With DFT (PBEsol), we obtain for intermetallic Y4PdZn2Al (R-3m) a density of electronic states g(E) within roughly 0.2 eV on either side of the Fermi level of 0.626 states/eV per atom, a G_VRH of 34.60 GPa, a VRH-averaged elastic modulus E of 89.87 GPa, an elastic stiffness constant C11 of 124.6 GPa, an elastic stiffness constant C12 of 55.59 GPa and an elastic stiffness constant C13 of 41.74 GPa.